Calculated properties

We ran r2SCAN meta-GGA on CoNi (space group R-3m) and found that its a-axis length is 2.453 angstrom and its c lattice constant is 12.20 angstrom.
We ran DFT (PBEsol) on a Ga substitutional on Au (site 1 of 3) in Au$_{3}$CuSn$_{4}$ (space group P2/m, #10) (dopant: Ga, 16.7%) and found that its a-axis length is 5.365 angstrom, its lattice constant b is 4.307 angstrom, its c lattice constant is 7.472 angstrom, its ⟨d$_{NN}$⟩ (dopant site, 8-fold coordination) is 2.790 angstrom and its ΔV$_{atom}$/V$_{atom}$ is 0.362 %.
When MgZn$_{5}$O$_{6}$ (space group Cm, #8) is calculated with r2SCAN meta-GGA, the a-axis length is 11.80 angstrom, the lattice constant b is 3.245 angstrom and the c lattice constant is 7.641 angstrom.
We ran DFT (PBE) on P substituting for Si (site 5 of 6) in Ge5Si3 (space group Cm) (16.7% P) and found that its a-axis length is 26.97 angstrom, its lattice constant b is 4.055 angstrom, its c lattice constant is 6.821 angstrom, its ⟨d$_{NN}$⟩ (dopant site, 4-fold coordination) is 2.436 angstrom and its ΔV$_{atom}$/V$_{atom}$ is 0.147 %.
We ran DFT (PBEsol) on InGa$_{2}$Sb$_{3}$ (space group P3m1, #156) and found that its a-axis length is 4.419 angstrom and its c lattice constant is 10.85 angstrom.
When Ga5AlAs6 (space group R3) is calculated with DFT (PBEsol), the a-axis length is 6.946 angstrom and the c lattice constant is 19.82 angstrom.
When LaNiBN (space group P4/nmm, #129) is calculated with DFT (PBE), the a-axis length is 3.745 angstrom, the c lattice constant is 7.472 angstrom, the ρ is 7.048 g/cc, the mean distance to the closest neighbouring atom is 1.897 angstrom and the shortest interatomic distance is 1.449 angstrom. When it is measured, a = 3.727 Å (tetragonal).
When fcc Pt is calculated with DFT (PBEsol), the a-axis length is 3.913 angstrom, the ρ is 21.63 g/cc, the mean distance to the closest neighbouring atom is 2.767 angstrom and the average distance from Pt to its 12 nearest neighbors is 2.767 angstrom. Measurements on it find a = 3.924 Å (fcc) and a density of 21.4 g/cm³ (cubic).
We ran DFT (PBEsol) on B20 RuSi and found that its a-axis length is 4.690 angstrom, its ρ is 8.315 g/cc, its mean distance to the closest neighbouring atom is 2.380 angstrom and its shortest interatomic distance is 2.380 angstrom. Experimentally, it has a = 4.7 Å (cubic, T^4) and a density of 8.25 g/cm³ (FeSi type).
When NiPdGe2 (space group Pmn21) is calculated with r2SCAN meta-GGA, the a-axis length is 3.520 angstrom, the lattice constant b is 5.557 angstrom, the c lattice constant is 6.054 angstrom, the ρ is 8.705 g/cc, the mean distance to the closest neighbouring atom is 2.413 angstrom and the shortest interatomic distance is 2.402 angstrom.
We ran DFT (PBEsol) on an In substitutional on Cd in CdZnTiSe$_{4}$ (space group I-4, #82) (-3% biaxial strain in the (001) plane, 1/5 doping) and found that its a-axis length is 5.401 angstrom, its c lattice constant is 11.80 angstrom, its ⟨d$_{NN}$⟩ (dopant site, 4-fold coordination) is 2.604 angstrom and its ΔV$_{atom}$/V$_{atom}$ is -0.068 %.
We ran DFT (PBEsol) on a Si substitutional on N in c-BN (on 1 of 27 sublattice sites) and found that its a-axis length is 3.653 angstrom, its ⟨d$_{NN}$⟩ (dopant site, 4-fold coordination) is 1.820 angstrom and its ΔV$_{atom}$/V$_{atom}$ is 3.827 %.